Calculated properties

1. GaAl2N3 (P3m1), +3% uniaxial strain along [0001]: DFT-LDA electron effective mass 0.24 m_e
2. tetragonal AlO₆TaTi (P4₂nm): RPBE electron effective mass 1.45 m_e
3. ordered GaSe₀.₅S₀.₅, 2D sheet, under an in-plane biaxial strain of -1%: DFT-LDA electron effective mass 0.46 m_e
4. monoclinic BrGeI₂Rb (Cm), +2.4% uniaxial strain parallel to [001]: PBE+D3(BJ) electron effective mass 0.25 m_e